Computed values

monoclinic Y4SnTe4 (C2/m), p-type carriers | HSE06 + SOC | Seebeck coefficient at 300 K (doping 1e+18 per cm³): -37 μV/K | Seebeck coefficient at 300 K (doping 1e+19 per cm³): -36 μV/K | Seebeck coefficient at 300 K (doping 1e+20 per cm³): 0 μV/K | Seebeck coefficient at 300 K (doping 1e+21 per cm³): 16 μV/K
orthorhombic Sr2PdF6 (Cmce), electron transport | r2SCAN + SOC (remark: The electrons are so heavy that they may hop rather than move in bands, which the calculation assumes) | Seebeck coefficient at 300 K (doping 1e+18 per cm³): -824 μV/K | Seebeck coefficient at 300 K (doping 1e+19 per cm³): -626 μV/K | Seebeck coefficient at 300 K (doping 1e+20 per cm³): -427 μV/K | Seebeck coefficient at 300 K (doping 1e+21 per cm³): -224 μV/K
orthorhombic Ba2HfO4 (Pbam), p-type carriers | r2SCAN + SOC | Seebeck coefficient at 300 K (doping 1e+18 per cm³): 694 μV/K | Seebeck coefficient at 300 K (doping 1e+19 per cm³): 497 μV/K | Seebeck coefficient at 300 K (doping 1e+20 per cm³): 306 μV/K | Seebeck coefficient at 300 K (doping 1e+21 per cm³): 141 μV/K
tetragonal KNbF6 (P42/mcm), electron transport | r2SCAN + SOC (remark: The electrons are so heavy that they may hop rather than move in bands, which the calculation assumes) | Seebeck coefficient at 300 K (doping 1e+18 per cm³): -852 μV/K | Seebeck coefficient at 300 K (doping 1e+19 per cm³): -653 μV/K | Seebeck coefficient at 300 K (doping 1e+20 per cm³): -455 μV/K | Seebeck coefficient at 300 K (doping 1e+21 per cm³): -254 μV/K